First-principles data

SevenNet-l3i5 (machine-learned potential) predicts that NiGaSn in F-43m has a heat of formation of -0.25 eV atom⁻¹.

DFT (PBEsol) predicts that Y2ZrRh3 in P-3m1 has a bulk modulus of 134 GPa.

MACE-MPA-0+D3(BJ) (machine-learned potential) gives Zn2Ge2P2SbAs in P1 (remark: without LO-TO splitting) a maximum zone-center phonon frequency (no LO-TO splitting) of 350 cm^-1.

WC predicts that VIr3 in P6_3/mmc (remark: doubtful: it includes the strain energy of another functional's geometry) has a heat of formation of -0.50 eV atom⁻¹.

HISS predicts that Ag8B3C in Pm-3m has a calculated band gap E_g of 0.00 eV.

r2SCAN+D4 predicts that CsKRb2Li4Te4 in I4mm has a mean atomic volume of 32.4 A^3/atom.

DFT-LDA predicts that CsScTe2 in C2/c has a heat of formation of -1.19 eV atom⁻¹.

DFT (PBEsol) gives Sc6SiGeC2 in Fm-3m a heat of formation of -0.79 eV atom⁻¹.

r2SCAN meta-GGA predicts that Rb2MgThSe4 in P2/m has a heat of formation of -1.71 eV atom⁻¹.

HSE06 hybrid DFT predicts that BaZnSi3 in I-4m2 (on the lattice of BaZnAl3) has a calculated band gap E_g of 0.00 eV.

r2SCAN meta-GGA predicts that HgAs2 in Fmmm has a mean atomic volume of 25.9 A^3/atom.

DFT (PBEsol) gives SrPtSn2Si in I4mm a softest optical mode frequency at q = 0 (negative if unstable) of 82.42 cm^-1.

HLE17 predicts that CaPdH6 in R-3m has a hole eff. mass (directional harmonic avg.) of 0.439 m_e.

PBEsol+U predicts that MgZn2F6 in P-31m has an average electronic part of the relative permittivity of 2.323, a mean long-wavelength refractive index of 1.524 and a birefringence n_∥ − n_⊥ relative to the optic axis of -0.043.

r2SCAN meta-GGA gives Ga5AlAs6 in C222 an effective mass of electrons of 0.07 m_e.

LAK predicts that TaTiW8 in P-1 (remark: doubtful: it includes the strain energy of another functional's geometry) has a formation energy referenced to the C2/m phases of TiW4 and TaW4 of 1.291 meV atom⁻¹.

HSE06 hybrid DFT gives Al2SSeTe in Cm a calculated minimum direct energy gap of 2.158 eV.

r2SCAN meta-GGA predicts that MgCd2S2Se in Imm2 (at 1 GPa) (remark: without LO-TO splitting) has a maximum zone-center phonon frequency (no LO-TO splitting) of 342 cm^-1.

rVV10 predicts that PtCu2Sn2 in P-6m2 has a mean atomic volume of 19.6 A^3/atom.

r2SCAN meta-GGA predicts that La5Cu in P4/mmm has a mean atomic volume of 32.8 A^3/atom.

PET-MAD-S 1.6 (machine-learned potential) gives ZrPdAuSn in F-43m an elastic stiffness coefficient c11 of 111.9 GPa, an elastic stiffness coefficient c12 of 127.8 GPa and an elastic stiffness coefficient c44 of 40.27 GPa.

HSE06 hybrid DFT predicts that Cd4HgS4Te in Imm2 (+2% biaxial strain in the (001) plane) has a softest optical mode frequency at q = 0 (negative if unstable) of 31.26 cm^-1.

rVV10 predicts that ZrSn2S4Se2 in P3m1 (+1.5% uniaxial strain along [11-20]) has a mean atomic volume of 24.6 A^3/atom.

TM predicts that Sr3ZnGa3Si2 in P-62m has a heat of formation of -0.35 eV atom⁻¹.